Computed values

rhombohedral LaAlB2O6 (R-3) by r2SCAN meta-GGA → elastic stiffness constant C11 346 GPa, elastic stiffness constant C12 126 GPa, elastic stiffness constant C13 108 GPa, elastic stiffness constant C33 179 GPa, elastic stiffness constant C44 46.5 GPa, elastic stiffness constant C14 21.7 GPa
TaMoPt2 (Pmm2) by r2SCAN meta-GGA → elastic stiffness constant C44 138 GPa, elastic stiffness constant C55 120 GPa, elastic stiffness constant C66 129 GPa
monoclinic Sn2Ba3Sb2 (C2/m) by r2SCAN+rVV10 → elastic stiffness constant C46 -5.7 GPa
monoclinic ZnN2H6Se4 (P21) by r2SCAN+rVV10 → elastic stiffness constant C44 12.6 GPa, elastic stiffness constant C55 8.9 GPa, elastic stiffness constant C66 9.9 GPa, elastic stiffness constant C15 -1.3 GPa, elastic stiffness constant C25 2.2 GPa, elastic stiffness constant C35 2.1 GPa
triclinic C2H9N4O5P (P-1) by r2SCAN+rVV10 → elastic stiffness constant C45 2.3 GPa, elastic stiffness constant C46 2.3 GPa, elastic stiffness constant C56 -0.2 GPa
orthorhombic SnMnMgS4 (Imma) by r2SCAN meta-GGA → elastic stiffness constant C11 102 GPa, elastic stiffness constant C12 31.4 GPa, elastic stiffness constant C13 56.4 GPa, elastic stiffness constant C22 122 GPa, elastic stiffness constant C23 61.9 GPa, elastic stiffness constant C33 89.4 GPa
rhombohedral SrSc3B4O12 (R32) by r2SCAN meta-GGA → elastic stiffness constant C11 266 GPa, elastic stiffness constant C12 134 GPa, elastic stiffness constant C13 94.9 GPa, elastic stiffness constant C33 149 GPa, elastic stiffness constant C44 45.1 GPa, elastic stiffness constant C14 28.5 GPa
triclinic MgFe4P4O16 (P-1) by r2SCAN+U → elastic stiffness constant C45 -12.8 GPa, elastic stiffness constant C46 -3.7 GPa, elastic stiffness constant C56 1.8 GPa
rhombohedral Mg17LaBa (R3m) by r2SCAN meta-GGA → elastic stiffness constant C11 72.4 GPa, elastic stiffness constant C12 20.5 GPa, elastic stiffness constant C13 15.1 GPa, elastic stiffness constant C33 79.5 GPa, elastic stiffness constant C44 24.9 GPa, elastic stiffness constant C14 -1.6 GPa
TiNiSi-type SnPdYb by r2SCAN meta-GGA → elastic stiffness constant C11 108 GPa, elastic stiffness constant C12 48.0 GPa, elastic stiffness constant C13 62.0 GPa, elastic stiffness constant C22 144 GPa, elastic stiffness constant C23 83.9 GPa, elastic stiffness constant C33 135 GPa
monoclinic C7H10N2O5 (P21) by r2SCAN+rVV10 → elastic stiffness constant C44 11.6 GPa, elastic stiffness constant C55 9.7 GPa, elastic stiffness constant C66 5.5 GPa, elastic stiffness constant C15 -0.6 GPa, elastic stiffness constant C25 -3.0 GPa, elastic stiffness constant C35 -19.4 GPa
orthorhombic Zn5CuRh6 (Immm) by r2SCAN meta-GGA → elastic stiffness constant C44 115 GPa, elastic stiffness constant C55 43.5 GPa, elastic stiffness constant C66 116 GPa